Calculated properties

CSe2 (P63/mmc), at 4 GPa / HSE06 (remark: doubtful: it includes the strain energy of another functional's geometry) / enthalpy relative to the P42/mnm structure 813.7 meV/atom
CS₂ (Cmce, no. 64), at p = 1.5 GPa / PET-OMAD-S (machine-learned potential) (remark: doubtful: it includes the strain energy of another functional's geometry) / enthalpy relative to the P42/mnm structure -12.17 meV/atom